RPBE on rescaled r2SCAN geometries predicts that a freestanding 0.44-nm-thick (101)-oriented thin film of zirconium trialuminide (Al3Zr) in I4/mmm (D023, 9 atomic planes, Al on top and bottom, termination cut 0.49 Å over the next Al layer) (remark: the relaxation wasn't fully converged; functionals differ widely on its moments) has a density of states at the Fermi level of 1.11 states/(eV atom).